First-principles data

[r²SCAN] Mg2Y3Sn (P-3m1): near-Fermi-level density of states (DOS, window half-width ≈ 0.2 eV) = 0.598 states/eV per atom, Voigt–Reuss–Hill shear modulus = 30.59 GPa, isotropic Young's modulus in the Voigt–Reuss–Hill (VRH) scheme = 77.00 GPa, elastic stiffness c11 = 111.6 GPa, elastic stiffness c12 = 32.65 GPa, elastic stiffness c13 = 17.58 GPa
[PBEsol] Mg3Pd4Ga2 (P-3m1), -2.4% (0001) biaxial strain: near-Fermi-level density of states (DOS, window half-width ≈ 0.2 eV) = 0.370 states/eV per atom, mean biaxial stress (tension positive) = -6.548 GPa